We ran r2SCAN on an In atom (bonded to 5 O; to 6 O without the defect; 2.57 Å from the defect) at an O vacancy (charge +2; the missing O was bonded to 3 In and 1 Ga; nearest metals In at 2.4 Å, Ga at 2.5 Å, In at 2.5 Å, In at 2.6 Å and Ga at 3.3 Å) in amorphous In-Ga oxide (In:Ga = 2:1) (remark: not checked against measurements; a learned potential made the glass; includes a lasting rearrangement of the glass; without the cell's charged background, about 0.2 eV higher per unit of positive charge; with the core hole its sign may differ) and found that its initial-state In 1s binding-energy shift (relative to its element's mean in the defect-free film) is -0.02 eV and its initial-state In 1s binding-energy shift (relative to the same atom without the defect) is 0.01 eV.